DFT results

amorphous In-Zn oxide (In:Zn = 5:1), O atom (of those within 4 Å) whose 1s level changes most at an O vacancy (charge 0) by r²SCAN with half a core hole (remark: such values missed their lab check; a learned potential made the glass; most sites may ionize in a larger cell; some sites aren't minima in HSE06; some sites include a lasting rearrangement of the glass) → shift of the centroid of the O K-edge absorption (relative to the same atom without the defect, mean over 21 sites) -0.11 eV, shift of the centroid of the O K-edge absorption (relative to the same atom without the defect, lowest of 21 sites) -0.71 eV, shift of the centroid of the O K-edge absorption (relative to the same atom without the defect, highest of 21 sites) 0.38 eV, scatter (1σ) of the shift of the centroid of the O K-edge absorption (over 21 sites) 0.31 eV, shift of the centroid of the O K-edge absorption (relative to the same atom without the defect, mean over the 3 sites where it's bonded to 2 In and 2 Zn) -0.10 eV, shift of the centroid of the O K-edge absorption (relative to the same atom without the defect, mean over the 4 sites where it's bonded to 3 In) 0.13 eV
amorphous In-Ga-Zn oxide (In:Ga:Zn = 3:2:1), O atom (of those within 4 Å) whose 1s level changes most at an O vacancy (charge +2) by LAK with a full core hole on r²SCAN geometries (remark: such values missed their lab check; a learned potential made the glass; some sites aren't minima in HSE06; some sites include a lasting rearrangement of the glass) → shift of the centroid of the O K-edge absorption (relative to the same atom without the defect, mean over the 3 sites where it's bonded to 3 In) -0.11 eV, shift of the centroid of the O K-edge absorption (relative to the same atom without the defect, mean over the 4 sites where it's bonded to 3 In and 1 Ga) 0.14 eV, shift of the centroid of the O K-edge absorption (relative to the same atom without the defect, mean over the 3 sites where it's bonded to 4 In) 0.06 eV, shift of the centroid of the O K-edge absorption (relative to the same atom without the defect, mean over the 3 sites where it's bonded to 1 In and 2 Ga) -0.26 eV, shift of the centroid of the O K-edge absorption (relative to the same atom without the defect, mean over the 5 sites where it's bonded to 1 In, 1 Ga and 1 Zn) -0.11 eV, shift of the centroid of the O K-edge absorption (relative to the same atom without the defect, mean over the 3 sites where it's bonded to 1 In, 1 Ga and 2 Zn) -0.25 eV